Q: What does rev-vdW-DF2 with HSE06 band edges give for zinc substituting for aluminum in ordered In$_{0.5}$Al$_{0.5}$P (space group P$\bar{4}$m2, tetragonal) (with the pure elements as reservoirs) (remark: not checked against measurements)?
A: The formation energy for E$_F$ in the middle of the band gap is 0.82 eV and the most stable charge state with the Fermi level at midgap is -1 e.

Q: What does DFT-r2SCAN give for an additional lanthanum atom in the amorphous Si$_4$O$_5$N$_2$ matrix (charge +2, mean over cells' lowest sites) (remark: a learned potential made the glass; charge or spin leaves the guest in some cells)?
A: The q$_{Bader}$(La) is 2.19 e and the total spin magnetic moment is 1 μB.